r²SCAN run on Al2Fe (P4/mmm) finished: E(lowest non-FM order) − E(FM) = -80.8 meV per magnetic atom
r²SCAN run on ordered HfZrMn3In0.5Ga0.5 (P-3m1) finished: E(lowest non-FM order) − E(FM) = -26 meV per magnetic atom
r²SCAN run on Cu3Mn2Ti7O2 (Imma) finished: E(lowest non-FM order) − E(FM) = -118 meV per magnetic atom
r2SCAN+rVV10 run on FeMnSe2I (C2/m) finished: E(lowest non-FM order) − E(FM) = -241 meV per magnetic atom
r²SCAN run on Mn3Si (Pm-3m) finished: E(lowest non-FM order) − E(FM) = -118.8 meV per magnetic atom
r²SCAN run on MnS (Ibam) finished: E(lowest non-FM order) − E(FM) = -162 meV per magnetic atom
r²SCAN run on TaZr2Co2N5 (Cm) finished: E(lowest non-FM order) − E(FM) = -35 meV per magnetic atom
r2SCAN+U+rVV10 run on Fe3Si4O12 (P-1) finished: E(lowest non-FM order) − E(FM) = -40.7 meV per magnetic atom
r2SCAN+rVV10 run on NbAlInSe5 (C2) finished: E(lowest non-FM order) − E(FM) = -6 meV per magnetic atom
r²SCAN run on BeNi3Fe5Ti3Sc12 (R3m) finished: E(lowest non-FM order) − E(FM) = -5 meV per magnetic atom
r2SCAN+rVV10 run on Mn2Y2Te5 (Cm) finished: E(lowest non-FM order) − E(FM) = -101 meV per magnetic atom
r2SCAN+rVV10 run on Ir2CoS5 (C2/c) finished: E(lowest non-FM order) − E(FM) = 21.5 meV per magnetic atom
r2SCAN+U run on GaFe3K4O8 (Cc) finished: E(lowest non-FM order) − E(FM) = -150 meV per magnetic atom
r²SCAN run on AuPdV (Pmmn) finished: E(lowest non-FM order) − E(FM) = -171 meV per magnetic atom
r²SCAN run on Be3IrRh4Co4 (P4/mmm) finished: E(lowest non-FM order) − E(FM) = -7 meV per magnetic atom
r²SCAN run on VNbSrNaO6 (I4122) (remark: the magnetic order is undecided) finished: E(lowest non-FM order) − E(FM) = 3 meV per magnetic atom